Computed values

Formula; System; Functional; Remark; Result
P substituting for Al at the coincidence interface of Al-terminated θ-CuAl2(001) with Ti(0001); in place of the most compressed Al, solute density 1 per 1.08 nm², commensurate at 3:15 surface cells, rotated through 15°, Ti lattice strained by 0.1% and -3.6%; DFT (r2SCAN); "not checked against measurements; an idealized interface, with no sites tried inside the Ti; the partner has distorted; may depend strongly on the coverage; the host has moments that may be an artifact; the interface was relaxed in a higher electronic state"; segregation energy from a substitutional site in bulk CuAl2 (negative if bound) -0.96 eV
silver substituted for aluminum at the (112)[1-10] symmetrical tilt grain boundary in theta-CuAl2; 0.83 nm² per solute atom; DFT-PBEsol; not checked against measurements; segregation energy from a substitutional site in bulk CuAl2 (negative if bound) (most stable site) -0.56 eV
θ-CuAl2(001) (Al-terminated)/α-quartz SiO2(0001) (O-terminated) CSL interface with W in place of Cu; Cu replaced by a solute atom 2.2 Å from the interface, coverage one solute per 1.08 nm², 3 and 5 surface cells matched, relative rotation 15°, SiO2 strained 3.5% and -0.4%; DFT (r2SCAN); "not checked against measurements; an idealized interface, with no sites tried inside the SiO2; the partner has distorted"; segregation energy from a substitutional site in bulk CuAl2 (negative if bound) -0.21 eV